| compound | symmetry | case | method | result |
|---|---|---|---|---|
| BiNiSe | P213, no. 198 | (110)-oriented surface, outermost layer a half-occupied layer of Se, subsurface Ni | r²SCAN | Δz of surface Se (positive away from the slab center) -0.18 Å |
| Co4Ni | I4/m, no. 87 | (110)-oriented surface, outermost layer a half-occupied layer of Ni, subsurface Co | r²SCAN | Δz of surface Ni (positive away from the slab center) -0.14 Å |
| beta-GaS | P63/mmc | (0001) surface, ending in S over Ga | r2SCAN+rVV10 | Δz of surface S (positive away from the slab center) 0.00 Å |
| NH4NaSO4·2H2O | P212121 | (100) surface, ending in O (out of NaO) over half a plane of H, Na (out of NaO), O, NH3SO, H2O3, 2 H, 2 H, H2O3, NH3SO, O, NaO, 2 H, NaO and O | r2SCAN+rVV10 | Δz of surface O (positive away from the slab center) -0.52 Å |
| Zn3(HPO4)(SeO3)2·H2O | P-1, no. 2 | (21-1)-oriented surface, outermost layer O, subsurface HO8Se | r²SCAN | Δz of surface O (positive away from the slab center) 0.12 Å |
| Sc2Rh5GaB2 | P4/mbm, no. 127 | (110)-oriented surface, outermost layer a half-occupied layer of Ga, subsurface ScRh2 | r²SCAN | Δz of surface Ga (positive away from the slab center) -0.19 Å |
| CuC4ONH7Cl | C2/m, no. 12 | (100)-oriented surface, outermost layer O (out of CuC2ONH2), subsurface H (out of 3 H), C, CH2, 2 H (out of 3 H), CuC2NH2 (out of CuC2ONH2) and 2 Cl | r2SCAN+rVV10 | Δz of surface O (positive away from the slab center) 0.00 Å |
| Ca3Ga5 | Cmcm | (100) surface, ending in Ca3Ga5 over Ca3Ga5 | r²SCAN | Δz of surface Ca (positive away from the slab center) 0.08 Å |
| BaMg2Sb2 | I4/mmm, no. 139 | (101)-oriented surface, outermost layer a half-occupied layer of Ba, subsurface Mg | r2SCAN+rVV10 | Δz of surface Ba (positive away from the slab center) -0.58 Å |
| L12 Pt3In | Pm-3m, no. 221 | (111)-oriented surface, outermost layer Pt3In, subsurface Pt3In | r²SCAN | Δz of surface Pt (positive away from the slab center) -0.09 Å; Δz of surface In (positive away from the slab center) 0.14 Å |
| GeVO2 | R-3m, no. 166 | (10-11)-oriented surface, outermost layer a half-occupied layer of Ge, subsurface O | r²SCAN | Δz of surface Ge (positive away from the slab center) -0.47 Å |
| YZn5 | P6/mmm | (10-11) surface, ending in half a plane of Zn over Zn and YZn2 | r²SCAN | Δz of surface Zn (positive away from the slab center) -0.14 Å |
| Zr5Pb3Sb | P63/mcm, no. 193 | (11-22)-oriented surface, outermost layer Pb, subsurface 2 Zr | r²SCAN | Δz of surface Pb (positive away from the slab center) 0.01 Å |
| Ba2BiTaO6 | C2/m, no. 12 | (001)-oriented surface, outermost layer a half-occupied layer of Bi, subsurface O | r²SCAN | Δz of surface Bi (positive away from the slab center) -0.19 Å |
| ScPtZn | Cmcm | (010) surface, ending in half a plane of Zn over Pt | r²SCAN | Δz of surface Zn (positive away from the slab center) -0.05 Å |
| GaAl3N4 | Pmn21 | (110) surface, ending in GaN over AlN | r²SCAN | Δz of surface N (positive away from the slab center) -0.02 Å; Δz of surface Ga (positive away from the slab center) -0.21 Å |